{"compound": "CrB-type YGe", "space_group": "Cmcm", "system": "+3.6% shear strain between [010] and [100]", "method": "WC", "electronic density of states near the Fermi level (within about 0.2 eV) [states/eV per atom]": 0.518, "average Fermi velocity [10⁵ m/s]": 4.461}
{"compound": "Ta2V4N3", "space_group": "C2/m", "method": "HSE06 hybrid DFT", "bulk modulus B_0 [GPa]": 301}
{"compound": "L12 FePd3", "system": "+1.5% biaxial strain in the (110) plane", "method": "r2SCAN meta-GGA", "mean atomic volume [Å³ per atom]": 14.6}
{"compound": "triclinic MgCdHgSeTe2", "space_group": "P1", "method": "PET-OMat-S (machine-learned potential)", "max. Γ phonon freq. (computed cell) [cm-1]": 252.5, "ΔH_mix relative to Cd2HgSeTe2 (Cm) and Mg2HgSeTe2 (Cm) [meV per atom]": -6.345}
{"compound": "Ba4In3Ga3Si2", "space_group": "Imm2", "method": "r2SCAN meta-GGA", "remark": "doubtful: the cell and its end members may not have kept one structure", "ΔH_mix relative to Ba2Ga3Si (P-6m2) and Ba2In3Si (P-6m2) [meV per atom]": 5.262}
{"compound": "MoRuNi2", "space_group": "Pmm2", "method": "r2SCAN meta-GGA", "electronic density of states near the Fermi level (within about 0.2 eV) [states/eV per atom]": 0.939, "average Fermi velocity [10⁵ m/s]": 2.748, "direction-averaged Drude plasma frequency [eV]": 4.631, "(ρλ)_avg over directions [10⁻¹⁶ Ω m²]": 8.196}
{"compound": "Hg4Se3Te", "space_group": "R3m", "method": "SG4", "remark": "without LO-TO splitting", "top zone-centre optical mode [cm-1]": 172}
{"compound": "rhombohedral BaLaNO", "space_group": "R3m", "method": "ωB97X", "mean atomic volume [Å³ per atom]": 20.4}
{"compound": "monoclinic Cu2CdSiSe3Te", "space_group": "Cm", "method": "TASK", "hole effective mass m_h* harmonically averaged over directions [mₑ]": 0.456}
{"compound": "Ti2Ni2GeSi", "space_group": "R3m", "method": "SevenNet-l3i5 (machine-learned potential)", "stiffness matrix element C44 [GPa]": 53.31, "polycrystalline Poisson's ratio ν (Hill average)": 0.361, "isotropic aggregate V_P [km/s]": 6.444, "v_t (polycrystal) [km/s]": 3.004, "Debye temperature from elastic wave velocities [K]": 412.3}
{"compound": "TaAu3", "space_group": "Pmmn", "method": "DFT (PBEsol)", "electronic density of states near the Fermi level (within about 0.2 eV) [states/eV per atom]": 0.319}
{"compound": "rhombohedral SrNiAuGa", "space_group": "R3m", "method": "HSE03", "remark": "without LO-TO splitting", "top zone-centre optical mode [cm-1]": 201}